Computed values

With PBE+D3(BJ), we obtain for PtS2 (P-3m1) a lowest zone-centre optic mode frequency (negative when imaginary) of 293.0 cm-1.
With PET-OMat-S (machine-learned potential), we obtain for Ti2RuNiSi2 (P21/m) a lowest zone-centre optic mode frequency (negative when imaginary) of 109.5 cm-1.
Calculations on Zn2HfZrO6 (Fm-3m) with PBE yield a lowest zone-centre optic mode frequency (negative when imaginary) of -321.7 cm-1.
Calculations on AuSi4 (Ccce) with PET-OMat-S (machine-learned potential) yield a lowest zone-centre optic mode frequency (negative when imaginary) of -29.14 cm-1.
Calculations on Ge3Si5 (Pmm2) (biaxially strained by +4.5% in the (001) plane) with GFN1-xTB (tight binding) yield a lowest zone-centre optic mode frequency (negative when imaginary) of 85.61 cm-1.
With SevenNet-l3i5 (machine-learned potential), we obtain for Mn3NiF8 (P2/m) a lowest zone-centre optic mode frequency (negative when imaginary) of 61.56 cm-1.
Calculations on Sr2ZrRuO6 (I4/m) with SevenNet-0 (machine-learned potential) yield a lowest zone-centre optic mode frequency (negative when imaginary) of -64.97 cm-1.
Calculations on WMoO4 (Cmmm) with MACE-MPA-0 (machine-learned potential) (remark: doubtful: it relaxed to a cell whose proportions differ from the given one's by over 8%) yield a lowest zone-centre optic mode frequency (negative when imaginary) of 126.1 cm-1.